According to SevenNet-0 (machine-learned potential), BeMgO2 (P3m1) (remark: without LO-TO splitting) has a highest Γ-point phonon frequency of 827 cm-1.

According to SevenNet-0 (machine-learned potential), TiMoNb2Co8 (P3m1) (remark: without LO-TO splitting) has a highest Γ-point phonon frequency of 334 cm-1.